Calculated properties

formula & space group & case & theory & remark & result \\
\hline
SiWO$_{5}$ & C2/c & indium on the silicon site (In$_{Si}$), 1 in 4 & TASK & - & net spin magnetisation per cell 1 Bohr magnetons; maximum local spin moment 0.121 Bohr magnetons \\
In4Al3As4Sb3 & Cm & neutral Al-on-As antisite (site 2 of 4), 42-atom cell & rMS-RPBEl & doubtful: the moment doesn't fit the electron count, so bands are partly filled on this k-mesh & net spin magnetisation per cell 1.022 Bohr magnetons; maximum local spin moment 0.065 Bohr magnetons \\
dimagnesium silicate (Mg$_{2}$SiO$_{4}$) & P-3m1 & tantalum on the magnesium site (Ta$_{Mg}$) (site 1 of 2), 1 in 8 & LAK & - & net spin magnetisation per cell 3 Bohr magnetons; maximum local spin moment 1.994 Bohr magnetons \\
titanium trisulphide (TiS$_{3}$) & P2$_{1}$/m & cobalt on the titanium site (Co$_{Ti}$), 1 in 8 & rVV10 & doubtful: the moment doesn't fit the electron count, so bands are partly filled on this k-mesh & net spin magnetisation per cell 0.889 Bohr magnetons; maximum local spin moment 0.412 Bohr magnetons \\
Ba$_{2}$RuN$_{2}$ & I4/mmm & neutral ruthenium self-interstitial (Ru$_{i}$), 25-atom cell & r2SCAN & doubtful: the moment doesn't fit the electron count, so bands are partly filled on this k-mesh & net spin magnetisation per cell 3.744 Bohr magnetons; maximum local spin moment 0.702 Bohr magnetons \\
ordered Ga$_{0.6}$Al$_{0.4}$P$_{0.2}$As$_{0.8}$ & P1 & neutral aluminum-on-arsenic antisite defect (Al$_{As}$) (site 4 of 4), 30-atom cell & LDA & doubtful & net spin magnetisation per cell 0.000 Bohr magnetons \\
Ni$_{7}$Ge & Fm-3m & aluminum on the germanium site (Al$_{Ge}$), 1 in 4 & r2SCAN & doubtful: two programs disagree under PBEsol & net spin magnetisation per cell 14.9 Bohr magnetons \\
Ga$_{2}$SeTe$_{2}$ & Cc & phosphorus on the selenium site (P$_{Se}$), 1 in 6 & LDA & - & net spin magnetisation per cell 0.999 Bohr magnetons; maximum local spin moment 0.743 Bohr magnetons \\